Computed values

formula	symmetry	theory	remark	highest phonon wavenumber at q = 0 (without LO–TO splitting) [cm^-1]
CaCdGe	P-62m	DFT-r2SCAN	without LO-TO splitting	217